DFT results

RPBE gives the (111) surface of ZrZnAl2 in P4/mmm (remark: on (111), C next to Al and Zr, O to Zr, at a higher saddle than the lowest, with the bond at 1.33 Å) a RPBE transition-state energy for CO2 dissociation of 0.10 eV.